First-principles data

Compound; Case; Method; Remark; ΔH_rxn(298 K) [eV]
reaction Ru(acac)2(CO)2(g) + 4/3 Al(CH3)3(g) → RuAl(s) + 1/3 Al(acac)(CH3)2(g) + 5/3 CH3CCC(CH3)O(g) + 17/6 CO(g) + 5/2 CH4(g) + 5/6 H2O(g); acac: acetylacetonate; CCSD(T) with measured sublimation enthalpies and rev-vdW-DF2's formation energy of the solid; -; 1.89
the reaction Mo(N(CH3)2)4(g) + 8 H2O(g) → Mo(s) + 8 CO(g) + 20 H2(g) + 2 N2(g); -; CCSD(T) with measured sublimation enthalpies; -; 9.55
reaction 2 RuH2(PF3)4(g) + 3 SiH4(g) → Ru2Si3(s) + 8 PF3(g) + 8 H2(g); -; CCSD(T) with measured sublimation enthalpies and rev-vdW-DF2's formation energy of the solid; -; 0.73
heterogeneous reaction TiF4(gas) + 3 SiH3CH3(gas) → TiSi2(solid) + SiF4(gas) + 3 H2(gas) + 3 CH4(gas); -; CCSD(T) with measured sublimation enthalpies and rev-vdW-DF2's formation energy of the solid; -; -3.26
reaction 7/2 [AlH(CH3)2]2(g) + 1/3 [CuI]3(g) → CuAl2(s) + 4 Al(CH3)3(g) + Al(CH3)2I(g) + 7/2 H2(g); -; ωB97M(2) with measured sublimation enthalpies and rev-vdW-DF2's formation energy of the solid; the same calculation in ωB97M-V missed its lab check; 1.17
ruthenium deposition via RuO4(g) + 4 SiH4(g) → Ru(s) + 4 SiH3OH(g); -; ωB97M-V with measured sublimation enthalpies; this method missed its lab check; -12.55
the reaction Sc(MeCp)3(g) + 3/2 [AlI3]2(g) + 3 H2(g) → Al3Sc(s) + 3 cyclo[C(CH2)CHCHCHCH](g) + 9 HI(g); -; ωB97M-V with measured sublimation enthalpies and rev-vdW-DF2's formation energy of the solid; this method missed its lab check; 15.36
reaction Ru(C6H6)(chd)(g) + 6 AlH3(N(CH3)3)(g) → RuAl6(s) + 2 C6H6(g) + 6 N(CH3)3(g) + 10 H2(g); chd: 1,3-cyclohexadiene; CCSD(T) with measured sublimation enthalpies and rev-vdW-DF2's formation energy of the solid; -; -2.35
reaction Ta((CH3)3CN)(N(CH3)2)3(g) + 2 SiCl4(g) + 1/2 H2(g) → TaSi2(s) + CH3C(CH2)CH3(g) + 2 CH3NCH2(g) + 2 HCN(g) + 8 HCl(g); -; CCSD(T) with measured sublimation enthalpies and rev-vdW-DF2's formation energy of the solid; -; 11.24
reaction 2 Ni(acac)2(g) + 8 Al(CH3)2Cl(g) → Ni2Al3(s) + 4 Al(acac)Cl2(g) + Al(CH3)3(g) + 13 CH3(g); acac: acetylacetonate; ωB97M-V with measured sublimation enthalpies and rev-vdW-DF2's formation energy of the solid; this method missed its lab check; 10.46
the reaction Ir(CH2CHCHCH2)Cp(g) + 5/8 CH3OH(g) → Ir(s) + 9/4 CH2CHCHCH2(g) + 5/8 CO(g); -; ωB97M(2) with measured sublimation enthalpies; the same calculation in ωB97M-V missed its lab check; 1.27
reaction RhH(PF3)4(g) + Al(N(CH3)2)3(g) → RhAl(s) + 4 PF3(g) + 3 CH3NCH2(g) + 2 H2(g); -; ωB97M(2) with measured sublimation enthalpies and rev-vdW-DF2's formation energy of the solid; the same calculation in ωB97M-V missed its lab check; 4.20
reaction Ru(C6H6)(chd)(g) + 1/3 Si3H8(g) → RuSi(s) + 2 C6H6(g) + 7/3 H2(g); chd: 1,3-cyclohexadiene; CCSD(T) with measured sublimation enthalpies and rev-vdW-DF2's formation energy of the solid; -; -2.39
the reaction MoCl4(g) + Si3H8(g) → MoSi2(s) + SiCl4(g) + 4 H2(g); -; ωB97M-V with measured sublimation enthalpies and rev-vdW-DF2's formation energy of the solid; this method missed its lab check; -5.83
reaction 3 Rh(CH2CHCH2)3(g) + 4 SiH3N(CH3)2(g) → Rh3Si4(s) + 9 CH3CHCH2(g) + 4 CH3NCH2(g) + 7/2 H2(g); -; CCSD(T) with measured sublimation enthalpies and rev-vdW-DF2's formation energy of the solid; -; -6.40
reaction Nb(CH3)3Cl2(g) + Si3H8(g) → NbSi2(s) + SiCl2(g) + 5/2 H2(g) + 3 CH4(g); -; CCSD(T) with measured sublimation enthalpies and rev-vdW-DF2's formation energy of the solid; -; -4.18